an antiparallel bilayer of H-WTe2 on PtS2 in AbC CbC stacking, sites lettered from the bottom, anions in capitals, strained to a common lattice by r2SCAN+rVV10 (remark: not checked against measurements) -> energy relative to AbC AcA stacking 101.80 meV per unit cell, perpendicular distance between facing atomic planes of neighbouring layers 3.974 Å, Δφ (electrostatic potential in vacuum, above minus below) 132.2 mV